Simulation summary

| Crystal | Case | Method | Remark | Bader charge on Si in the core-hole state, including the charge of the hole [e] | Bader electrons gained by the adsorbate upon core-hole creation (overestimates the charge transfer) |
|---|---|---|---|---|---|
| α-cristobalite SiO$_2$(101) surface with 4.9 single silanol groups per nm² | Si atom (in C6H18Cl2GeSbSi2; bonded to 3 C and Sb; one of 2 alike) of the adsorbed product of the step O-GeCl3* + Sb(SiMe3)3 → O-GeCl2(Sb(SiMe3)2)* + SiMe3Cl (earlier: GeCl4 binds at O-H and loses Cl as HCl), adsorbed at a surface density of 0.61 × 10¹⁴ per cm² | r2SCAN on r2SCAN+rVV10 geometries | the product may have lower forms; less sure, as electrons probably drifted into a level that the hole pulls down | 1.22 | 0.09 |